{"formula": "RuV3", "sg": "No. 223", "xc": "DFT (r2SCAN)", "heat of formation [eV per atom]": -0.30}
{"formula": "PbAg2SrS4", "sg": "No. 23", "case": "using the SrAg2GeS4 cell parameters", "xc": "PET-OMat-S (machine-learned potential)", "softest optical mode frequency at q = 0 (negative if unstable) [cm-1]": 44.28}